Calculated properties

isolated neutral Ar–Ta diatomic system, lowest state found, E(AB) − E(A) − E(B); scalar-relativistic ωB97M-V (remark: not checked against measurements; lacks spin-orbit coupling, which matters here); pair potential V(r) at r = 2.8 Å: 0.241 eV; pair potential V(r) at r = 3 Å: 0.139 eV; pair potential V(r) at r = 3.25 Å: 0.060 eV; pair potential V(r) at r = 3.5 Å: 0.016 eV
a-SiO2 (4.1 OH/nm²) bearing O-WF5* from O-H* + WF6 → O-WF5* + HF, H2 adsorbed, at a gas pressure of 10 Pa, in a 1.45 nm² simulation cell; transition-state theory on rev-vdW-DF2//r²SCAN+rVV10 (remark: not checked against measurements; one patch of a glass that a learned potential made; the reference surface relaxed to a lower form; the slab has a lower form); log10 of the equilibrium site occupancy (fraction of sites) by the intact molecule at 250 °C, neglecting reactions: -7.7
diamond cubic elemental silicon, Zn_{Si}-Ga_{Si} associate, charge 0, spin 1/2, about Cs symmetry, nucleus: Si with 3 Si at 2.34 to 2.37 Å and 1 Ga at 2.38 Å, 4.53 Å from the atom with the most spin, mean of 2 alike; PBEsol on HSE06 geometries (remark: probably depends on the cell's size); net unpaired spin inside the atomic Voronoi polyhedron: 0.018 electrons
m-hafnium(IV) oxide, H_{i}-F_{O} associate, charge -1, spin 1/2, on the O site with 3 Hf at a mean 2.08 Å, about C1 symmetry, nucleus: F with 1 H at 2.14 Å and 3 Hf at 2.18 to 2.27 Å, part of the defect, 2.19 Å from the atom with the most spin; r²SCAN on HSE06 geometries (remark: this charge is never the stable one; in a test radical the isotropic part was over 25% off the all-electron value); ¹⁹F isotropic hfc constant: 17.7 MHz; anisotropic hf coupling A_aniso of ¹⁹F (A∥ = A_iso + 2A_aniso): 5.08 MHz
beta-Si3N4 (space group P63/m), Si on N's site, charge 0, spin 1/2, on the N site with 3 Si at a mean 1.73 Å, about C3h symmetry, nucleus: Si with 3 Si at 2.12 Å, part of the defect and with the most spin; hybrid DFT (HSE06) (remark: this charge is never the stable one; the isotropic part lacks core polarization); eigenvalue of A(²⁹Si) closest to zero: 0.95 MHz; ²⁹Si principal hyperfine coupling constant (intermediate in magnitude): 0.95 MHz; largest-magnitude principal value of the ²⁹Si hyperfine tensor: -240 MHz
the reaction Me-amd* + H2O2* → HMe-amd* + OOH* on Rh(111), HMe-amd: N,N'-dimethylacetamidine, Me-amd: N,N'-dimethylacetamidinate; harmonic transition-state theory on r²SCAN+rVV10//rev-vdW-DF2 (remark: the same calculation in rev-vdW-DF2 missed its lab check on barriers; a bond is so stretched that an adsorbate may be little more than its pieces; the slab's lower magnetic state isn't used; further bonds break past the saddle); log10 of the reverse reaction rate per site in s⁻¹ at unit coverages and 300 °C: 12.1
Ni3Sn-type LaAl3 (space group P63/mmc), r2SCAN structure; r²SCAN + Boltzmann transport with a constant relaxation time (remark: this method missed its lab check on Hall coefficients for a constant mean free path; the mean Hall coefficient's sign depends on the scattering that is assumed; so anisotropic that a polycrystal's value can lie far from the mean); weak-field ordinary Hall coefficient at 295 K with the magnetic field along the a axis: 5.01 ×10⁻¹⁰ m³/C; ordinary weak-field Hall coefficient at 295 K with the field along the c axis (negative for electron-like carriers): 2.51 ×10⁻¹⁰ m³/C; low-field ordinary Hall constant at 295 K, averaged over field directions (positive if hole-like): 4.18 ×10⁻¹⁰ m³/C
InGaZnO4 (amorphous, low density, 5.53 g/cm³), Ga atom (bonded to 4 O; 3.05 Å from the defect) at an O vacancy (charge +2; the missing O was bonded to 3 Ga and 1 Zn; nearest metals Ga at 2.1 Å, Zn at 2.3 Å, Ga at 2.4 Å, Ga at 2.4 Å and Ga at 3.1 Å); DFT (r2SCAN) (remark: not checked against measurements; a learned potential made the glass; without the cell's charged background, about 0.2 eV higher per unit of positive charge; with the core hole its sign may differ); initial-state chemical shift of the Ga 1s binding energy from its mean in the defect-free film: 0.39 eV; initial-state Ga 1s core-level shift (CLS) from the same atom's binding energy in the pristine structure: 0.26 eV
Ti2N (space group P42/mnm), Ag migration by the vacancy mechanism, on Ti's site, paired with a vacancy of Ti; DFT (r2SCAN) (remark: not checked against measurements; the host rearranges differently round the pair and the lone vacancy); solute–vacancy binding energy (positive = attractive): 0.82 eV
nickel monoaluminide (space group Pm-3m, no. 221), bound S–vacancy pair, with the vacancy on the Al site,, S coordinated by 8 Ni and 6 Al; DFT (r2SCAN); shortest sulfur-nickel distance: 2.45 Å; shortest sulfur-aluminum distance: 2.92 Å; distance from S to the nearest ideal Al lattice site (vacant): 0.00 Å
otherwise H-terminated 4H-SiC(0001), reaction PH2* → PH* + H* (decomposition of an adsorbed fragment; the group's H moves to a surface Si atom that is two bonds from its site) at two neighbouring top atoms (Si-PH2 and bare Si), 0.98 nm² surface cell; r²SCAN+rVV10; Bader charge of the reacting Si atom at the transition state: 2.40 e; Bader charge of the reacting P atom at the transition state: -0.01 e; Bader charge of the reacting H atom at the transition state: -0.29 e
breaking of the Ge-H bond by aqueous HF2⁻ in germanium modeled as the cluster GeH2(GeH3)-H, with 3 extra water molecules treated explicitly, 1 mol L⁻¹ etchant, direct pathway involving no adduct; r²SCAN-D4/SMD//B3LYP-D4 (remark: this method missed its lab check); ΔG(separated reactants → reactant complex) at 25 °C: 29.3 kJ/mol; free energy change at 25 °C from the separate reactants to the transition state for Ge-F bond making, Ge-H bond breaking and H transfer: 119.8 kJ/mol; ΔGPC relative to isolated reactants (T = 25 °C): 19.6 kJ/mol
In-Zn-O in the amorphous phase (In:Zn at. ratio 1:3), Zn atom (bonded to 4 O; 3.61 Å from the defect) at an O vacancy holding one H (charge -1; as H on metal; the missing O was bonded to 1 In and 3 Zn; nearest metals Zn at 1.9 Å, Zn at 2.0 Å, Zn at 2.1 Å, In at 2.1 Å and Zn at 3.0 Å); HSE06 on r²SCAN geometries (remark: such values missed their lab check; a learned potential made the glass; it may ionize in a larger cell; metals trap two of the electrons, and in HSE06 such forms are almost never as stable as charge +1; the sign means little, as η is near 1); C_Q (e²qQ/h) of ⁶⁷Zn: 15.7 MHz
substitutional Al_Hf defect at the (100) 180° domain wall of Pca2_1 HfO2, tetragonal order retained and polar layers in registry across the DW, defect charge -1, site (0, 0, 0) of the nonpolar reference cell, 1 defect/51 Å² of DW; r²SCAN+rVV10 (remark: not checked against measurements; uncorrected for its images' field, which can attract the wall); abs(E_domain 1 − E_domain 2) of the defect: 0.010 eV
gas-phase reaction Al(OtBu)3 + H2S → Al(OtBu)2(SH) + tBuOH; CCSD(T)//PBE0-D3(BJ) (remark: not checked against measurements); 298 K reaction enthalpy: 30.4 kJ/mol
wurtzite CoO(0001) with 5.7 bridging OH per nm² (a model of native cobalt oxide), reaction [C2H3O2]* + MoCl5 → Cl* + [C2H3O2]MoCl4* at a full inhibitor layer of acetic acid (bound by AcOH + OH* → C2H3O2* + H2O; 5.7 per nm²), 1.40 nm² supercell; rev-vdW-DF2//r²SCAN+rVV10 (remark: not checked against measurements; from a constrained structure, not a true saddle; its electronic state is in doubt; the adsorbed precursor is ionized, so this holds only at about one per cell; this method nearly closes the oxide's gap); ΔE‡ (from the adsorbed state): 1.09 eV
the aqueous cleavage of the Si-F bond of Si(OH)2F-F by OH⁻, 3 further explicit waters, etchant at 1 mol/L, associative path; LC-ωPBE-D3(BJ)/SMD//B3LYP-D4 (remark: this method missed its lab check); ΔG(separated reactants → reactant complex) at 25 °C: -31.1 kJ/mol; ΔG‡(TS1) vs. separated reactants (Si–O formation + H transfer, 25 °C): 24.5 kJ/mol; ΔGIM relative to the sum of the isolated reactants (adduct intermediate, T = 25 °C): -52.1 kJ/mol; G(TS2) − G(separated reactants) for the Si–F bond-breaking step at 25 °C: -30.2 kJ/mol; ΔGPC relative to isolated reactants (T = 25 °C): -51.4 kJ/mol
Sr(O2CH) → Sr + O2CH (gas phase); B2GP-PLYP-D3(BJ)//ωB97X-D3(BJ) (remark: not checked against measurements); 0 K bond dissociation energy: 4.86 eV
wurtzite gallium mononitride (space group P6_3mc, no. 186), H_{i}-Ge_{Ga} associate, M_tot = 0 μ_B at q = +2, M_tot = 1 μ_B at q = +1, metastable state at q = +2; r²SCAN + one-dimensional multiphonon theory with HSE06 coupling (remark: one charge is never the lowest (negative U); the pair isn't bound at some charges; from an extrapolated curve; such values missed their lab check badly, and real capture can be far faster); direct nonradiative multiphonon electron capture cross section at T = 300 K, initial charge state +2: 1.4e-14 cm²
clean (001) face of TiSi2 in the C54 structure, surface Ti atom (bonded to 8 Si, and to Cl of the adsorbate; 0.1 Å above the adsorbate-free surface's top heavy atom) beside reacted ClF3 (split into Cl (on Ti) and 3 × F (on Ti)), θ = 0.64 nm⁻²; r²SCAN ΔSCF on r²SCAN+rVV10 geometries (remark: its lab check passed, but had no case like this; the thin slab distorts; the surface is metastable, as it has a lower form; its calibration, in a metal, may not carry over; other products may be lower); Ti 2p3/2 BE (vs. EF, one-point calibration to experiment): 454.32 eV
gaseous VOBr, name: bromooxovanadium; r²SCAN-D4//ωB97X-D3(BJ) (remark: not checked against measurements); vertical ionization energy: 8.86 eV; first adiabatic ionization energy: 8.31 eV; electron affinity (vertical): 1.85 eV; EA_adiab: 2.01 eV; vertical electron detachment energy of the anion: 2.06 eV
freestanding (11-20)-oriented α-Ga2O3 (corundum structure, R-3c) film 6 cation layers thick, indexing cell 5.0 Å × 5.0 Å × 13.4 Å, HF uptake of 2 per 39 Å² per side; LDA on r²SCAN+rVV10 geometries (remark: not checked against measurements); surface energy (mean of both faces, relative to the crystal and free HF at 0 K): -0.10 J m-2; energy relative to the bulk β (C2/m) phase and free HF at 0 K: -26.7 meV per cation; energy of the crystal that it was cut from relative to the bulk β (C2/m) phase: -6.1 meV per cation; [E(slab + n HF) − E(bare slab) − n E(HF)]/n: -2.251 eV
gas-phase reaction HF + Si(CH3)(OSiH3)3 → CH4 + SiF(OSiH3)3, second reactant: a molecular model of a methyl; surface modeled: a low-k organosilicate; r²SCAN-D4//ωB97X-D3(BJ) (remark: not checked against measurements); ΔHr(T = 298 K): -150.4 kJ/mol
amorphous Al2O3 with 7.2×10¹⁴ OH/cm², reaction O-[C4H12NSi]* + MoO2Cl2 → O-MoOCl2(O[C4H12NSi])* at a full inhibitor layer of bis(dimethylamino)dimethylsilane (bound by SiMe2(NMe2)2 + H* → SiC4H12N* + C2H7N; 1.8 per nm²), at a gas pressure of 10 Pa, in a 1.11 nm² simulation cell; transition-state theory on HSE06-D3(BJ)//r²SCAN+rVV10 (remark: not checked against measurements; one patch of a glass that a learned potential made; the slab has a lower form; with estimated vibrations); log k (base 10, k in s⁻¹) for the surface reaction from the adsorbed state at 400 °C: -4.6
clean TiN(100) surface, 1,3-diisopropylimidazol-2-ylidene adsorbed, 1.16 nm² supercell; transition-state theory on optB88-vdW//r²SCAN+rVV10 (remark: not checked against measurements; crowded by its periodic images); Arrhenius Ea for molecular desorption at 250 °C: 1.70 eV; decadic logarithm of the molecular desorption rate constant in s⁻¹ at 150 °C: -2.5; decadic logarithm of the molecular desorption rate constant in s⁻¹ at 250 °C: 1.4; decadic logarithm of the molecular desorption rate constant in s⁻¹ at 350 °C: 4.0; decadic logarithm of the molecular desorption rate constant in s⁻¹ at 450 °C: 5.9
In-Zn-O in the amorphous phase (In:Zn at. ratio 5:1), O atom (bonded to 3 In and 1 Zn; 2.57 Å from the defect) at an O vacancy (charge +2; the missing O was bonded to 4 In and 1 Zn; nearest metals Zn at 2.2 Å, In at 2.5 Å, In at 2.6 Å, In at 2.7 Å and In at 2.8 Å); DFT (r2SCAN) (remark: not checked against measurements; a learned potential made the glass; without the cell's charged background, about 0.2 eV higher per unit of positive charge; with the core hole its sign may differ); initial-state chemical shift of the O 1s binding energy from its mean in the defect-free film: 0.75 eV; initial-state O 1s core-level shift (CLS) from the same atom's binding energy in the pristine structure: 0.39 eV
gaseous SnF3; ωB97M-V//PBE0-D3(BJ); ground-state spin multiplicity: 2
fragmentation pathway [IrFCl2]⁺ → IrFCl + [Cl]⁺ (gas phase); ωB97M-V//ωB97X-D3(BJ) (remark: not checked against measurements; a ground state's spin is unsure); energy of dissociation at 0 K: 5.47 eV
H-covered Ge(001)-2×1, reaction H* + H* → H2(g) (recombinative desorption; both atoms leave one Ge atom) with both atoms from the first of two neighbouring top atoms that aren't dimerised (GeH-H and SnH-H), 2.56 nm² surface cell; HSE06-D3(BJ)//r²SCAN+rVV10 (remark: not checked against measurements); reaction energy with products at infinite separation: 0.72 eV; E_rxn, adsorbed final state, no desorption: 0.88 eV
gaseous BF2(OH2), name: aquadifluoroboron; ωB97M-V//ωB97X-D3(BJ); cation relaxation energy (E_relaxed − E_neutral geometry): -2.41 eV; change in anion energy upon optimization from the neutral structure to loosely bound fragments: -1.41 eV
gaseous Re(OH)2, name: dihydroxorhenium; CCSD(T)//ωB97X-D3(BJ) (remark: not checked against measurements); vertical electron detachment energy of the anion: 1.65 eV
the reaction CC(O)CHC(CF2)O* → CHC(CF2)O* + CCO* on Cu(111); rev-vdW-DF2 (remark: this method missed its lab check; a lower path, on which other bonds change too, may exist); activation energy (Ea) relative to the adsorbed reactant state: 0.79 eV